Computed values

1. MgSn5O6 (space group Pm, #6), free-standing 2D crystal, 2-layer slab: HSE06@PBE (remark: doubtful) ionization potential 4.67 eV
2. Ge2BiSb3Te8 (space group Pm): HSE06@PBE (remark: doubtful: the step to a band edge, which was taken from another method's bands, may not hold here) calculated smallest direct gap 0.493 eV
3. AlB2-type niobium diboride(11-20) (space group P6/mmm, #191), 6.2 Å thick film: GGA-PBEsol (remark: doubtful) density of states within about 0.2 eV of the Fermi level 0.214 states/eV per atom
4. CdO (space group Fm-3m), (001) surface, 12.0 Å film: GGA-PBE mean distance to the nearest neighbour 2.381 Å, distance between the film's outermost nuclei 9.556 Å, shortest distance between two atoms 2.373 Å
5. Ga2TeSe (space group P-3m1, #164), free-standing 2D crystal, 3-layer slab: r2SCAN+D3(BJ) (remark: doubtful) electron effective mass 0.15 m_e
6. NbSiC2 (space group R3m): PET-MAD-S 1.6 (machine-learned potential) lowest optical phonon at the zone centre (negative if imaginary) 173.3 cm⁻¹
7. TiNbGe4(010) (space group Amm2, #38), 7.4 Å thick film: GGA-PBE density of states within about 0.2 eV of the Fermi level 0.516 states/eV per atom
8. Ta3NbO10 (space group Pm, #6): GGA-PBEsol (remark: doubtful: it includes the strain energy of another functional's geometry) energy of mixing from Ta2O5 and Nb2O5 in the Pbam structure 0.756 meV/atom
9. PtPdSi2 (space group Pmc21, #26), substitutional Ga impurity at the Pt site, site fraction 1/8: SevenNet-0 (machine-learned potential) substitution energy 1.43 eV
10. WMo3N4 (space group P-6m2, #187), neutral N interstitial, cell size N_atoms = 32: GGA-PBEsol largest shift of a host atom 0.496 Å
11. HgTe (space group F-43m), (110) surface, 9.4 Å film: LDA electron affinity 4.08 eV [experiment: HgTe (F-43m): electron affinity = 5.5 eV]
12. CsPbBr3 (space group Pnma), (010) surface, 4.5 Å film: HSE06@PBE calculated smallest direct gap 4.056 eV
13. K (potassium) (space group Im-3m, #229), (111) surface, 12.1 Å thick film: revPBE surface energy 0.24 J/m2 [experiment: K (bcc, Im-3m): mean surface energy = 0.149 J/m²]
14. AlN (aluminum nitride) (space group F-43m, #216), (110) surface, 7.7 Å thick film: GGA-PBE (remark: doubtful: it includes the strain energy of another functional's geometry) surface energy 2.29 J/m2
15. PbSnSTe (space group R3m), (11-20) surface, 8.8 Å film: HSE06@PBE calculated smallest direct gap 1.538 eV
16. RuFe(110) (space group Pm-3m, #221), 4.2 Å thick film: GGA-PBE surface energy 2.24 J/m2